Simulation summary

compound; system; theory; remark; change in adsorption energy relative to the clean surface (positive = weaker binding) [eV]
HI/Ir(111) (methylcyclopentadienyl precoverage 1.9 nm⁻²); slab area 1.61 × 10⁻¹⁴ cm² per cell; rev-vdW-DF2; "this method missed its lab check on clean surfaces; an adsorbed state may be short-lived; the clean surface was searched harder than the layer; the clean surface's cell may differ in width"; 0.23
SiHCl3 adsorbed on Ni/Si-terminated NiSi(111) precovered with 1.9 acac per nm²; 1.54 nm² cell, acac: acetylacetonate; r²SCAN+rVV10//rev-vdW-DF2; "the same calculation in rev-vdW-DF2 missed its lab check on clean surfaces; the clean surface's cell may differ in width"; -0.09
HI adsorbed on Mo(110) already carrying 2.7 CH2CHCH2 adsorbates per square nanometre; slab area 1.12 × 10⁻¹⁴ cm² per cell; rev-vdW-DF2; "this method missed its lab check on clean surfaces; an adsorbed state may be short-lived"; 0.11
Al(C2H5)3 adsorbed on Al/Ni-terminated NiAl(110) precovered with 3.0 Me-amd per nm²; 1.64 nm² cell, Me-amd: N,N'-dimethylacetamidinate; rev-vdW-DF2; "this method missed its lab check on clean surfaces; the clean surface's cell may differ in width; it binds differently on the clean surface"; 0.64
WO2Cl2 on the Si-terminated tetragonal WSi2(112) surface at an initial O coverage of 12.9 atoms/nm²; slab area 1.24 × 10⁻¹⁴ cm² per cell; rev-vdW-DF2; "this method missed its lab check on clean surfaces; the surface itself rearranges; an adsorbed state may be short-lived; it may split as it lands; may include a further rebuilding of the surface; it binds differently on the clean surface"; 1.88
IrCl3 adsorbed on Si-terminated IrSi(011) (b < a < c) precovered with 7.6 Cl nm⁻²; slab area 1.57 × 10⁻¹⁴ cm² per cell; r²SCAN+rVV10//rev-vdW-DF2; "the same calculation in rev-vdW-DF2 missed its lab check on clean surfaces; the layer rearranges into a higher form than its reference, and a lower one may exist; an adsorbed state may be short-lived; a bond is so stretched that an adsorbate may be little more than its pieces; it may split as it lands"; 2.45
BH2 on Me-amd-precovered Ru(10-15) (2.4 Me-amd/nm²); 1.69 nm² cell, Me-amd: N,N'-dimethylacetamidinate; RPBE//rev-vdW-DF2; "the same calculation in rev-vdW-DF2 missed its lab check on clean surfaces; the clean surface's cell may differ in width"; 0.70
HCHO on Me-amd-precovered Rh(111) (2.5 Me-amd/nm²); 1.57 nm² cell, Me-amd: N,N'-dimethylacetamidinate; r²SCAN+rVV10//rev-vdW-DF2; "the same calculation in rev-vdW-DF2 missed its lab check on clean surfaces; the slab's lower magnetic state isn't used; the clean surface's cell may differ in width"; -0.08